Simulation summary

When the surface step Pt(CH₂CHCH₂)* + O* → Pt* + CH₂CH(CH₂)O* on the Pt(111) surface is calculated with optB88-vdW//rev-vdW-DF2 (remark: the same calculation in rev-vdW-DF2 missed its lab check; the saddle has no imaginary mode on a rigid slab; the saddle is only one stage's, and another may be higher; the barrier may be too low, as DFT didn't follow the whole path; DFT didn't follow the whole path), the E_act vs. separately adsorbed reactants is 2.21 eV. When the surface reaction Ti(CH₃)Cl₃(ads) + AlCl₂(ads) → Ti(CH₃)Cl₂(ads) + AlCl₃(ads) on Al-terminated Al₃Ti(110) is calculated with rev-vdW-DF2 (remark: this method missed its lab check), the E_act vs. separately adsorbed reactants is 0.37 eV. When the reaction Ru(chd)(CO)3* + O* → Ru(CO)3* + cyclo[CH(O)CH2CH2CHCHCH]* on Ru(10-15) (chd: 1,3-cyclohexadiene) is calculated with RPBE//rev-vdW-DF2 (remark: the barrier may be far too high, as the path may not begin at the reactant's lowest pose; only an estimate, as no saddle converged), the E_act vs. separately adsorbed reactants is 3.26 eV. We ran optB88-vdW//rev-vdW-DF2 on the surface step CpIr(cod)* + O* → CpIr(cyclo[CCH₂CH₂CHCHCH₂CH₂CH])* + OH* on the Ir(100) surface (cod: 1,5-cyclooctadiene) (remark: the same calculation in rev-vdW-DF2 missed its lab check; a lower path, on which other bonds change too, may exist; a much lower path may exist) and found that its E_act vs. separately adsorbed reactants is 1.73 eV. We ran RPBE//rev-vdW-DF2 on the Rh(100) surface reaction Cp + O → cyclo[CCHCHCHCH] + OH (all species adsorbed) and found that its E_act vs. separately adsorbed reactants is 1.26 eV. When the reaction SiH4* + Cl* → SiH3* + HCl* on Mo(321) precovered with 7.2 Cl per nm² (1.11 nm² cell) is calculated with optB88-vdW//rev-vdW-DF2 (remark: the same calculation in rev-vdW-DF2 missed its lab check on clean surfaces' barriers; an adsorbed state may be short-lived; it may split as it lands; the barrier may be far too high, as the path may not begin at the reactant's lowest pose; the layer rearranges into a higher form than its reference, and a lower one may exist; the path's real top is probably higher; a lower path, on which other bonds change too, may exist; only an estimate, as no saddle converged), the E_act vs. separately adsorbed reactants is 3.18 eV. When the elementary step W(C₆H₆)* + O* -> W* + cyclo[CH(O)CHCHCHCHCH]* on the W(110) surface is calculated with RPBE//rev-vdW-DF2 (remark: an adsorbate's ring lies on the surface, and has nearly left its metal; the barrier may be far too high, as the path may not begin at the reactant's lowest pose; only an estimate, as no saddle converged), the E_act vs. separately adsorbed reactants is 2.52 eV. When the reaction Cu(acac)* + H* → Cu* + Hacac* on Al/Cu-terminated θ-CuAl2(101) (Hacac: acetylacetone (enol), acac: acetylacetonate) is calculated with r2SCAN+rVV10//rev-vdW-DF2 (remark: the same calculation in rev-vdW-DF2 missed its lab check; the surface itself rearranges; a lower path, on which other bonds change too, may exist; an earlier saddle may be higher), the E_act vs. separately adsorbed reactants is 2.01 eV. When the reaction Hf(N(CH3)2)3Cp(NH)* + H* → Hf(N(CH3)2)2Cp(NH)* + HN(CH3)2* on Hf/N-terminated HfN(100) is calculated with rev-vdW-DF2 (remark: this method missed its lab check; a much lower path may exist; only an estimate, as no saddle converged), the E_act vs. separately adsorbed reactants is 1.77 eV. When the reaction Zr(MeCp)* + H* → Zr* + MeCpH* on Al-terminated D023-ZrAl3(110) (MeCpH: 1-methylcyclopentadiene) is calculated with rev-vdW-DF2 (remark: this method missed its lab check; the path's real top is probably higher; a lower minimum lies just before the saddle; only an estimate, as no saddle converged), the E_act vs. separately adsorbed reactants is 2.94 eV.